First-principles data

With optB88-vdW, we obtain for RuIr2NiAl4 (P4mm) a density of states within about 0.4 eV of the Fermi level of 0.264 states/eV per atom.
With HSEsol, we obtain for Ti5Ta5Si6 (Amm2) a density of states within about 0.4 eV of the Fermi level of 0.513 states/eV per atom.
With SCAN, we obtain for CaCu2AsSb (P3m1) a density of states within about 0.4 eV of the Fermi level of 0.448 states/eV per atom.
Calculations on Ta6W5Al (Immm) with r2SCAN+rVV10 yield a density of states within about 0.4 eV of the Fermi level of 0.655 states/eV per atom.
With SCAN, we obtain for Cs2TcF6 (P-3m1) a density of states within about 0.4 eV of the Fermi level of 0.934 states/eV per atom.
With r2SCAN meta-GGA, we obtain for a Sb atom occupying a P lattice site in Y8As4P3S (R-3m) (substitution level 1/6) a density of states within about 0.4 eV of the Fermi level of 0.163 states/eV per atom.
Calculations on L12 VIr3 with DFT (PBEsol) yield a density of states within about 0.4 eV of the Fermi level of 0.679 states/eV per atom.
With r2SCAN meta-GGA, we obtain for neutral antisite S on the Ti sublattice (next to 6 S) in Ti2Pt3S5Se5 (P3m1) (45-atom host supercell) a density of states within about 0.4 eV of the Fermi level of 0.203 states/eV per atom.
Calculations on YCu2AlGa (Fmm2) with r2SCAN meta-GGA yield a density of states within about 0.4 eV of the Fermi level of 0.448 states/eV per atom and an energy of mixing from YCu2Ga2 and YCu2Al2 in the I4/mmm structure of -2.178 meV/atom.
With DFT (PBEsol), we obtain for F substituting for N in Zr2InN (P63/mmc) (1 in 8) a density of states within about 0.4 eV of the Fermi level of 0.444 states/eV per atom.
Calculations on pyrite IrO2 with r2SCAN+rVV10 yield a density of states within about 0.4 eV of the Fermi level of 0.617 states/eV per atom.
Calculations on WTi3Mo2C6 (C2/m) with r2SCAN+SOC yield a density of states within about 0.4 eV of the Fermi level of 0.315 states/eV per atom.
With vdW-DF-cx, we obtain for a neutral vacant Ir site (site 1 of 2) in CrIr2Rh (I-4m2) (32-atom host supercell) a density of states within about 0.4 eV of the Fermi level of 1.031 states/eV per atom, a spin polarisation near the Fermi level of 18.23 % and a largest spin moment on one atom of 1.758 μB.
Calculations on MoWPt6Cu4 (I4/mmm) with DFT (PBEsol) yield a density of states within about 0.4 eV of the Fermi level of 0.634 states/eV per atom and an energy of mixing from MoPt3Cu2 and WPt3Cu2 in the P4/mmm structure of -2.119 meV/atom.
Calculations on Zr2AuAl2 (C2/m) with HISS yield a density of states within about 0.4 eV of the Fermi level of 0.402 states/eV per atom.
Calculations on Re substituting for Ni in Ni (Fm-3m) (1 in 27) with vdW-DF-cx yield a density of states within about 0.4 eV of the Fermi level of 1.528 states/eV per atom, a spin polarisation near the Fermi level of -45.07 %, a net spin moment of the cell of 12.38 μB and a largest spin moment on one atom of 0.635 μB.
Calculations on Y2TaPt4Ge3 (C222) with HSE06 hybrid DFT yield a density of states within about 0.4 eV of the Fermi level of 0.417 states/eV per atom.
Calculations on the neutral Ga self-interstitial in In12GaSn3 (P4/mmm) (32-atom host supercell) with DFT-LDA yield a density of states within about 0.4 eV of the Fermi level of 0.494 states/eV per atom.
Calculations on an Al atom occupying a Ga lattice site in AuGa (Pnma) (substitution level 1/16) with HSE06 hybrid DFT (remark: doubtful: it relaxed to a cell whose proportions differ from the given one's by over 8%) yield a density of states within about 0.4 eV of the Fermi level of 0.217 states/eV per atom.
With rVV10, we obtain for a F atom occupying a S lattice site in HfTaSSe3 (P3m1) (substitution level 1/4) (remark: doubtful: the average over energy may be far from the value at the Fermi level itself, and can even change the other way) a density of states within about 0.4 eV of the Fermi level of 0.369 states/eV per atom.
With r2SCAN+SOC, we obtain for La8Bi3Te4Se (R-3m) a density of states within about 0.4 eV of the Fermi level of 0.552 states/eV per atom.
Calculations on CaSrCd2 (R3m) with HSE06 hybrid DFT (remark: doubtful) yield a density of states within about 0.4 eV of the Fermi level of 0.670 states/eV per atom.
Calculations on the neutral N interstitial in ZrCoGa2 (Cmcm) (32-atom host supercell) with HSE06 hybrid DFT yield a density of states within about 0.4 eV of the Fermi level of 0.353 states/eV per atom.
Calculations on a Lu atom occupying an Y lattice site (next to 2 Sb, 1 Sn and 3 Te) in Y8SnSb3Te4 (R-3m) (Lu doping level: 12.5%) with TM yield a density of states within about 0.4 eV of the Fermi level of 0.355 states/eV per atom.